Relaxed structures from a DFT study of Al(CH3)2 adsorbed on Al-terminated Al3Ta(110) precovered with 17.2 Al per nm²

They can include metastable forms and reference structures, such as a clean host or a free molecule. Learned potentials proposed many of the starting structures, and made any amorphous part.

A slab (Al91C2H6Ta18), relaxed in rev-vdW-DF2 with the first 48 atoms held:
117
Lattice="10.8783 0 0 -2.7196 12.8247 0 0 0 27.5" pbc="T T F"
Al 1.36 2.138 6
Al 4.079 2.138 6
Al 6.799 2.138 6
Al 9.518 2.138 6
Al -1.36 6.412 6
Al 1.36 6.412 6
Al 4.079 6.412 6
Al 6.799 6.412 6
Al -1.36 10.687 6
Al 1.36 10.687 6
Al 4.079 10.687 6
Al 6.799 10.687 6
Al 0 0 7.36
Ta 2.72 0 7.36
Al 5.439 0 7.36
Ta 8.159 0 7.36
Ta 0 4.275 7.36
Al 2.72 4.275 7.36
Ta 5.439 4.275 7.36
Al 8.159 4.275 7.36
Al 0 8.55 7.36
Ta 2.72 8.55 7.36
Al 5.439 8.55 7.36
Ta 8.159 8.55 7.36
Al 1.36 2.138 8.72
Al 4.079 2.138 8.72
Al 6.799 2.138 8.72
Al 9.518 2.138 8.72
Al -1.36 6.412 8.72
Al 1.36 6.412 8.72
Al 4.079 6.412 8.72
Al 6.799 6.412 8.72
Al -1.36 10.687 8.72
Al 1.36 10.687 8.72
Al 4.079 10.687 8.72
Al 6.799 10.687 8.72
Ta 0 0 10.079
Al 2.72 0 10.079
Ta 5.439 0 10.079
Al 8.159 0 10.079
Al 0 4.275 10.079
Ta 2.72 4.275 10.079
Al 5.439 4.275 10.079
Ta 8.159 4.275 10.079
Ta 0 8.55 10.079
Al 2.72 8.55 10.079
Ta 5.439 8.55 10.079
Al 8.159 8.55 10.079
Al 1.36 2.138 11.44
Al 4.077 2.139 11.435
Al 6.8 2.14 11.434
Al 9.518 2.138 11.441
Al -1.36 6.412 11.441
Al 1.361 6.412 11.443
Al 4.079 6.412 11.444
Al 6.797 6.413 11.443
Al -1.36 10.687 11.441
Al 1.358 10.685 11.434
Al 4.081 10.685 11.435
Al 6.798 10.687 11.44
Ta 2.719 -0.001 12.732
Ta 8.159 0 12.732
Ta 0 4.274 12.74
Ta 8.159 8.55 12.74
Ta 5.438 4.266 12.753
Ta 2.72 8.559 12.753
Al 0 -0.001 12.949
Al 5.439 0 12.892
Al 2.717 4.284 12.94
Al 8.161 4.28 12.938
Al -0.002 8.544 12.938
Al 5.442 8.541 12.94
Al 1.359 2.142 14.169
Al 4.08 2.128 14.158
Al 6.799 2.127 14.155
Al 9.519 2.14 14.173
Al -1.36 6.412 14.171
Al 1.363 6.418 14.18
Al 4.079 6.413 14.184
Al 6.795 6.406 14.179
Al -1.361 10.684 14.174
Al 1.36 10.698 14.154
Al 4.079 10.696 14.158
Al 6.8 10.682 14.169
Al 2.691 0.006 15.548
Al 5.469 12.818 15.548
Al 0.006 4.287 15.562
Al 5.439 4.259 15.585
Al 8.152 8.537 15.562
Al 2.719 8.567 15.584
Al 5.44 0 15.714
Al 0.001 -0.001 15.9
Al 2.719 4.307 15.878
Al 8.165 4.285 15.87
Al -0.007 8.538 15.869
Al 5.44 8.519 15.877
Al 4.06 2.123 16.947
Al 6.82 2.111 16.95
Al 1.339 10.712 16.95
Al 4.099 10.702 16.948
Al 9.525 2.148 16.991
Al 1.36 2.158 16.983
Al -1.36 6.411 17
Al 1.357 6.425 16.999
Al 4.079 6.413 16.999
Al 6.801 6.4 16.998
Al -1.366 10.675 16.991
Al 6.798 10.666 16.983
Al 5.441 0 18.556
H 2.832 0.002 19.141
H 5.332 12.817 19.138
C 3.792 0.001 19.676
C 4.373 12.823 19.674
H 3.82 0.893 20.327
H 7.071 0.891 20.323
H 1.097 11.937 20.33
H 4.343 11.935 20.329

A slab (Al91C2H6Ta18), relaxed in rev-vdW-DF2 with the first 48 atoms held:
117
Lattice="10.8783 0 0 -2.7196 12.8247 0 0 0 27.5" pbc="T T F"
Al 1.36 2.138 6
Al 4.079 2.138 6
Al 6.799 2.138 6
Al 9.518 2.138 6
Al -1.36 6.412 6
Al 1.36 6.412 6
Al 4.079 6.412 6
Al 6.799 6.412 6
Al -1.36 10.687 6
Al 1.36 10.687 6
Al 4.079 10.687 6
Al 6.799 10.687 6
Al 0 0 7.36
Ta 2.72 0 7.36
Al 5.439 0 7.36
Ta 8.159 0 7.36
Ta 0 4.275 7.36
Al 2.72 4.275 7.36
Ta 5.439 4.275 7.36
Al 8.159 4.275 7.36
Al 0 8.55 7.36
Ta 2.72 8.55 7.36
Al 5.439 8.55 7.36
Ta 8.159 8.55 7.36
Al 1.36 2.138 8.72
Al 4.079 2.138 8.72
Al 6.799 2.138 8.72
Al 9.518 2.138 8.72
Al -1.36 6.412 8.72
Al 1.36 6.412 8.72
Al 4.079 6.412 8.72
Al 6.799 6.412 8.72
Al -1.36 10.687 8.72
Al 1.36 10.687 8.72
Al 4.079 10.687 8.72
Al 6.799 10.687 8.72
Ta 0 0 10.079
Al 2.72 0 10.079
Ta 5.439 0 10.079
Al 8.159 0 10.079
Al 0 4.275 10.079
Ta 2.72 4.275 10.079
Al 5.439 4.275 10.079
Ta 8.159 4.275 10.079
Ta 0 8.55 10.079
Al 2.72 8.55 10.079
Ta 5.439 8.55 10.079
Al 8.159 8.55 10.079
Al 1.362 2.138 11.43
Al 4.08 2.137 11.435
Al 6.799 2.137 11.433
Al 9.517 2.138 11.431
Al -1.36 6.412 11.441
Al 1.36 6.412 11.442
Al 4.078 6.411 11.441
Al 6.8 6.412 11.441
Al -1.36 10.687 11.442
Al 1.36 10.686 11.44
Al 4.079 10.687 11.441
Al 6.8 10.688 11.441
Ta 2.722 0.004 12.743
Ta 8.157 0.004 12.743
Ta 0 4.266 12.744
Ta 5.439 4.271 12.743
Ta 2.72 8.548 12.734
Ta 8.159 8.55 12.734
Al 2.72 4.281 12.938
Al 8.158 4.281 12.937
Al 0 8.545 12.937
Al 5.439 8.547 12.938
Al -2.719 12.823 12.927
Al 2.72 12.815 12.929
Al 1.358 2.136 14.141
Al 9.52 2.137 14.146
Al 4.082 2.131 14.156
Al 6.797 2.132 14.151
Al -1.359 6.412 14.172
Al 1.36 6.412 14.176
Al 4.08 6.419 14.172
Al 6.798 6.418 14.174
Al -1.356 10.678 14.175
Al 1.361 10.679 14.168
Al 4.077 10.679 14.171
Al 6.795 10.678 14.173
Al 0.003 4.268 15.566
Al 5.442 4.287 15.563
Al 2.72 8.549 15.559
Al 8.16 8.546 15.556
Al 0.01 12.806 15.566
Al 5.424 12.805 15.567
Al 0.002 8.549 15.847
Al 2.715 12.771 15.846
Al 8.157 12.756 15.784
Al 2.734 4.327 15.856
Al 8.152 4.323 15.854
Al 5.439 8.55 15.852
Al 1.427 2.129 16.901
Al 6.763 2.116 16.948
Al 9.451 2.123 16.905
Al 4.112 2.119 16.952
Al -1.355 6.431 16.989
Al 1.359 6.432 16.99
Al 4.084 6.431 16.998
Al 6.799 6.43 16.997
Al -1.36 10.671 16.989
Al 1.356 10.668 16.995
Al 4.08 10.667 16.995
Al 6.797 10.671 16.991
Al -0.002 2.109 19.232
H -0.003 4.715 19.372
H 8.202 12.363 19.654
C 0 3.883 20.092
C 0.008 0.442 20.28
H 0.892 3.994 20.732
H 9.992 3.993 20.739
H 9.983 0.381 20.91
H 0.878 0.422 20.957

A slab (Al91C2H6Ta18), relaxed in rev-vdW-DF2 with the first 48 atoms held:
117
Lattice="10.8783 0 0 -2.7196 12.8247 0 0 0 27.5" pbc="T T F"
Al 1.36 2.138 6
Al 4.079 2.138 6
Al 6.799 2.138 6
Al 9.518 2.138 6
Al -1.36 6.412 6
Al 1.36 6.412 6
Al 4.079 6.412 6
Al 6.799 6.412 6
Al -1.36 10.687 6
Al 1.36 10.687 6
Al 4.079 10.687 6
Al 6.799 10.687 6
Al 0 0 7.36
Ta 2.72 0 7.36
Al 5.439 0 7.36
Ta 8.159 0 7.36
Ta 0 4.275 7.36
Al 2.72 4.275 7.36
Ta 5.439 4.275 7.36
Al 8.159 4.275 7.36
Al 0 8.55 7.36
Ta 2.72 8.55 7.36
Al 5.439 8.55 7.36
Ta 8.159 8.55 7.36
Al 1.36 2.138 8.72
Al 4.079 2.138 8.72
Al 6.799 2.138 8.72
Al 9.518 2.138 8.72
Al -1.36 6.412 8.72
Al 1.36 6.412 8.72
Al 4.079 6.412 8.72
Al 6.799 6.412 8.72
Al -1.36 10.687 8.72
Al 1.36 10.687 8.72
Al 4.079 10.687 8.72
Al 6.799 10.687 8.72
Ta 0 0 10.079
Al 2.72 0 10.079
Ta 5.439 0 10.079
Al 8.159 0 10.079
Al 0 4.275 10.079
Ta 2.72 4.275 10.079
Al 5.439 4.275 10.079
Ta 8.159 4.275 10.079
Ta 0 8.55 10.079
Al 2.72 8.55 10.079
Ta 5.439 8.55 10.079
Al 8.159 8.55 10.079
Al 1.361 2.14 11.433
Al 4.079 2.138 11.441
Al 6.799 2.138 11.44
Al 9.517 2.14 11.435
Al -1.36 6.412 11.444
Al 1.359 6.413 11.443
Al 4.079 6.412 11.441
Al 6.8 6.412 11.443
Al -1.358 10.685 11.435
Al 1.359 10.687 11.44
Al 4.079 10.687 11.441
Al 6.798 10.685 11.434
Ta 2.72 0 12.732
Ta 8.158 -0.001 12.732
Ta 5.44 4.274 12.74
Ta 2.719 8.55 12.74
Ta 0 4.266 12.753
Ta 8.159 8.559 12.753
Al 0 0 12.892
Al 5.439 0 12.95
Al 2.722 4.28 12.938
Al 8.156 4.284 12.94
Al 0.002 8.541 12.939
Al 5.437 8.544 12.938
Al 1.36 2.127 14.153
Al 4.08 2.14 14.174
Al 6.798 2.142 14.169
Al 9.519 2.128 14.158
Al -1.359 6.412 14.184
Al 1.357 6.407 14.179
Al 4.08 6.412 14.171
Al 6.803 6.418 14.179
Al -1.36 10.696 14.157
Al 1.36 10.683 14.169
Al 4.079 10.684 14.173
Al 6.799 10.697 14.155
Al 8.13 0.006 15.548
Al 0.03 12.818 15.548
Al 0.002 4.258 15.585
Al 5.447 4.287 15.562
Al 2.715 8.538 15.562
Al 8.159 8.566 15.585
Al 0.001 -0.001 15.714
Al 5.439 -0.001 15.902
Al 2.727 4.286 15.868
Al 8.159 4.304 15.877
Al 0.002 8.518 15.875
Al 5.434 8.539 15.868
Al 1.383 2.112 16.949
Al 9.501 2.121 16.948
Al -1.338 10.7 16.947
Al 4.087 2.149 16.991
Al 6.801 2.158 16.983
Al -1.359 6.412 16.999
Al 1.363 6.399 16.998
Al 4.08 6.412 17
Al 6.798 6.424 16.998
Al 1.36 10.665 16.983
Al 4.075 10.675 16.991
Al 6.78 10.712 16.95
Al 0.009 -0.001 18.555
H 8.279 0.008 19.144
H -0.1 12.812 19.129
C 9.24 0.001 19.678
C -1.057 12.82 19.669
H 1.646 0.888 20.318
H 9.272 0.889 20.333
H -1.085 11.932 20.325
H 6.543 11.933 20.327

A slab (Al91C2H6Ta18), relaxed in rev-vdW-DF2 with the first 48 atoms held:
117
Lattice="10.8783 0 0 -2.7196 12.8247 0 0 0 27.5" pbc="T T F"
Al 1.36 2.138 6
Al 4.079 2.138 6
Al 6.799 2.138 6
Al 9.518 2.138 6
Al -1.36 6.412 6
Al 1.36 6.412 6
Al 4.079 6.412 6
Al 6.799 6.412 6
Al -1.36 10.687 6
Al 1.36 10.687 6
Al 4.079 10.687 6
Al 6.799 10.687 6
Al 0 0 7.36
Ta 2.72 0 7.36
Al 5.439 0 7.36
Ta 8.159 0 7.36
Ta 0 4.275 7.36
Al 2.72 4.275 7.36
Ta 5.439 4.275 7.36
Al 8.159 4.275 7.36
Al 0 8.55 7.36
Ta 2.72 8.55 7.36
Al 5.439 8.55 7.36
Ta 8.159 8.55 7.36
Al 1.36 2.138 8.72
Al 4.079 2.138 8.72
Al 6.799 2.138 8.72
Al 9.518 2.138 8.72
Al -1.36 6.412 8.72
Al 1.36 6.412 8.72
Al 4.079 6.412 8.72
Al 6.799 6.412 8.72
Al -1.36 10.687 8.72
Al 1.36 10.687 8.72
Al 4.079 10.687 8.72
Al 6.799 10.687 8.72
Ta 0 0 10.079
Al 2.72 0 10.079
Ta 5.439 0 10.079
Al 8.159 0 10.079
Al 0 4.275 10.079
Ta 2.72 4.275 10.079
Al 5.439 4.275 10.079
Ta 8.159 4.275 10.079
Ta 0 8.55 10.079
Al 2.72 8.55 10.079
Ta 5.439 8.55 10.079
Al 8.159 8.55 10.079
Al 1.36 2.139 11.436
Al 4.079 2.139 11.44
Al 6.8 2.138 11.439
Al 9.519 2.138 11.437
Al -1.36 6.411 11.436
Al 1.359 6.412 11.437
Al 4.079 6.412 11.439
Al 6.8 6.411 11.44
Al -1.36 10.687 11.443
Al 1.36 10.688 11.44
Al 4.079 10.687 11.44
Al 6.799 10.686 11.44
Ta 2.718 0.001 12.736
Ta 8.162 0 12.737
Ta 0 4.275 12.74
Ta 5.439 4.275 12.729
Ta 2.717 8.55 12.736
Ta 8.161 8.549 12.736
Al 0 0 12.943
Al 5.439 0 12.941
Al 2.72 4.275 12.927
Al 8.158 4.274 12.927
Al 0 8.549 12.943
Al 5.439 8.549 12.941
Al 1.362 2.139 14.161
Al 4.082 2.138 14.169
Al 6.798 2.136 14.167
Al 9.517 2.139 14.164
Al 1.362 6.41 14.164
Al 4.08 6.413 14.167
Al 6.797 6.412 14.169
Al 9.517 6.411 14.161
Al -1.36 10.687 14.173
Al 1.358 10.688 14.165
Al 4.08 10.687 14.168
Al 6.801 10.685 14.165
Al 0.001 4.275 15.528
Al 5.44 4.275 15.555
Al 2.732 8.58 15.552
Al 8.147 8.574 15.554
Al 0.013 12.799 15.554
Al 5.428 12.794 15.552
Al 2.739 4.28 15.828
Al 8.141 4.269 15.828
Al 0 8.584 15.847
Al 8.159 12.787 15.847
Al 5.44 8.557 15.867
Al 2.72 12.816 15.868
Al 1.39 2.087 16.942
Al 9.492 2.083 16.946
Al 1.389 6.466 16.946
Al 9.491 6.46 16.944
Al 4.088 2.135 16.973
Al 6.789 2.132 16.974
Al 4.091 6.418 16.974
Al 6.793 6.413 16.973
Al -1.359 10.686 16.996
Al 1.364 10.692 16.991
Al 4.08 10.687 16.993
Al 6.796 10.681 16.991
Al 0.01 4.271 18.38
H 2.605 4.274 19.084
H 8.295 4.278 19.089
C 1.62 4.271 19.564
C 9.282 4.282 19.567
H 1.545 3.378 20.21
H 9.36 3.396 20.221
H 1.541 5.162 20.213
H 9.359 5.179 20.207
